* Cu (111), bare, hydridodimethylaluminium adsorbed on a full inhibitor layer of butanethiol (bound by BuSH → C4H9S* + ½ H2; 6.1 per nm²), A = 1.48 nm², P = 10 Pa: transition-state theory on rev-vdW-DF2//r2SCAN+rVV10 (remark: not checked against measurements; with estimated vibrations) log10 of the equilibrium fractional coverage by the intact molecule at 250 °C, ignoring reactions -9.5
* a-SiO₂ (4.1 OH/nm²), MoCl5 adsorbed on a full inhibitor layer of (dimethylamino)dimethyl(3,3,3-trifluoropropyl)silane (bound by SiMe2(C2H4CF3)(NMe2) + H* → SiC5H10F3* + C2H7N; 2.1 per nm²), less one molecule per cell,, A = 1.45 nm², P = 10 Pa: transition-state theory on r2SCAN+rVV10 (remark: not checked against measurements; one patch of a glass that a learned potential made; the slab has a lower form; with estimated vibrations) log10 of the equilibrium fractional coverage by the intact molecule at 400 °C, ignoring reactions -7.1
* bare Mo(110), MoF6 adsorbed on a full inhibitor layer of bis(dimethylamino)dimethylsilane (bound by SiMe2(NMe2)2 → SiC6H17N2* + ½ H2; 2.0 per nm²), less one molecule per cell,, 1.54 nm² cell, gas at 10 Pa: transition-state theory on r2SCAN+rVV10 (remark: not checked against measurements; with estimated vibrations) log10 of the equilibrium fractional coverage by the intact molecule at 400 °C, ignoring reactions 0.0
* hydroxylated monoclinic HfO2(-111), with 2.3 terminal OH and 2.3 bridging OH per nm², tricarbonyl(2,3-dimethylbutadiene)ruthenium adsorbed, 1.31 nm² cell, gas at 10 Pa: transition-state theory on rev-vdW-DF2//r2SCAN+rVV10 (remark: not checked against measurements) log10 of the equilibrium fractional coverage by the intact molecule at 250 °C, ignoring reactions -8.1
* W (110), bare, H2O adsorbed on a full inhibitor layer of diethyl sulfide (bound by Et2S → C2H5S* + C2H5*; 2.7 per nm²), A = 1.48 nm², P = 10 Pa: transition-state theory on r2SCAN+rVV10 (remark: this method missed its lab check on layers' densities and losses; the reference surface relaxed to a lower form) log10 of the equilibrium fractional coverage by the intact molecule at 250 °C, ignoring reactions -7.6
* bare TiN(100), bis(cyclopentadienyl)nickel adsorbed on a full inhibitor layer of aniline (bound by aniline → C6H6N* + ½ H2; 4.5 per nm²), less one molecule per cell,, 1.78 nm² cell, gas at 10 Pa: transition-state theory on r2SCAN+rVV10 (remark: not checked against measurements; with estimated vibrations) log10 of the equilibrium fractional coverage by the intact molecule at 250 °C, ignoring reactions -6.9
* a-TiO₂ (4.1 OH/nm²), TiCl4 adsorbed on a full inhibitor layer of acetylacetone (enol) (bound by Hacac + OH* → C5H7O2* + H2O; 2.0 per nm²), less one molecule per cell,, A = 1.46 nm², P = 10 Pa: transition-state theory on ωB97M-V//r2SCAN+rVV10 (remark: not checked against measurements; a better pose may have been missed; one patch of a glass that a learned potential made; with estimated vibrations) log10 of the equilibrium fractional coverage by the intact molecule at 250 °C, ignoring reactions -3.3
* amorphous MoO3 with 4.1 OH per nm² (a model of molybdenum's native oxide), bis(ethylcyclopentadienyl)ruthenium adsorbed on a full inhibitor layer of butanethiol (bound by BuSH + OH* → C4H9S* + H2O; 4.1 per nm²), 1.46 nm² cell, gas at 10 Pa: transition-state theory on rev-vdW-DF2//r2SCAN+rVV10 (remark: not checked against measurements; one patch of a glass that a learned potential made; with estimated vibrations) log10 of the equilibrium fractional coverage by the intact molecule at 250 °C, ignoring reactions -7.2
* a-Al₂O₃ (7.2 OH/nm²), H2 adsorbed on a full inhibitor layer of butyl(dimethylamino)dimethylsilane (bound by SiMe2(nBu)(NMe2) + H* → SiC6H15* + C2H7N; 2.7 per nm²), A = 1.11 nm², P = 10 Pa: transition-state theory on optB88-vdW//r2SCAN+rVV10 (remark: r2SCAN+rVV10 missed its lab check on layers' densities and losses; one patch of a glass that a learned potential made; the slab has a lower form) log10 of the equilibrium fractional coverage by the intact molecule at 250 °C, ignoring reactions -9.1
* β-Si₃N₄(0001) surface with 6.0 Cl atoms and 6.0 NH groups per nm², MoCl5 adsorbed, A = 1.50 nm², P = 10 Pa: transition-state theory on rev-vdW-DF2//r2SCAN+rVV10 (remark: not checked against measurements) log10 of the equilibrium fractional coverage by the intact molecule at 250 °C, ignoring reactions -10.2
* Ru (0001), bare, bis(ethylcyclopentadienyl)ruthenium adsorbed on a full inhibitor layer of octylphosphonic acid (bound by OctPO3H2 → PC8H18O3* + ½ H2; 5.7 per nm²), A = 1.57 nm², P = 10 Pa: transition-state theory on r2SCAN+rVV10 (remark: not checked against measurements; with estimated vibrations) log10 of the equilibrium fractional coverage by the intact molecule at 250 °C, ignoring reactions -10.7
* disordered RuO2 layer on Ru(0001), with 3.8 OH per nm² (a model of ruthenium's native oxide), carrying the product of O-H* + Ru(tmm)(CO)3 → O-Ru(CO)3(tmm·H)*, H2 adsorbed, A = 1.57 nm², P = 10 Pa: transition-state theory on r2SCAN+rVV10 (remark: not checked against measurements; one patch of a glass that a learned potential made; the reference surface relaxed to a lower form) log10 of the equilibrium fractional coverage by the intact molecule at 250 °C, ignoring reactions -8.0
* amorphous WO3 with 4.1 OH per nm² (a model of tungsten's native oxide), HfCl4 adsorbed on a full inhibitor layer of trimethoxy(propyl)silane (bound by Si(nPr)(OMe)3 + H* → SiC5H13O2* + CH4O; 2.0 per nm²), less one molecule per cell,, 1.46 nm² cell, gas at 10 Pa: transition-state theory on optB88-vdW//r2SCAN+rVV10 (remark: not checked against measurements; one patch of a glass that a learned potential made; with estimated vibrations) log10 of the equilibrium fractional coverage by the intact molecule at 250 °C, ignoring reactions 0.0
* dimerized Si(100)-(2×1) slab bearing one NH₂ per dimer along one side of the row and one H per dimer along the other, MoO2Cl2 adsorbed on a full inhibitor layer of butanethiol (bound by BuSH + NH2* → C4H9S* + NH3; 3.4 per nm²), less one molecule per cell,, A = 1.18 nm², P = 10 Pa: transition-state theory on optB88-vdW//r2SCAN+rVV10 (remark: not checked against measurements; with estimated vibrations) log10 of the equilibrium fractional coverage by the intact molecule at 400 °C, ignoring reactions -2.9
* amorphous Si₂N₂O slab bearing NH₂ (1.7 nm⁻²), OH (3.4 nm⁻²) and NH (3.4 nm⁻²), methoxo(methyl)bis(methylcyclopentadienyl)hafnium adsorbed, A = 1.18 nm², P = 10 Pa: transition-state theory on ωB97M-V//r2SCAN+rVV10 (remark: not checked against measurements; one patch of a glass that a learned potential made; the slab has a lower form) log10 of the equilibrium fractional coverage by the intact molecule at 250 °C, ignoring reactions -3.7
* (0001) face of 4H-SiC with a single OH on every outermost silicon, (cyclopentadienyl)tris(dimethylamido)hafnium adsorbed, A = 0.98 nm², P = 10 Pa: transition-state theory on HSE06-D3(BJ)//r2SCAN+rVV10 (remark: not checked against measurements; on the hexagonally stacked one of this polytype's two terraces) log10 of the equilibrium fractional coverage by the intact molecule at 250 °C, ignoring reactions -8.5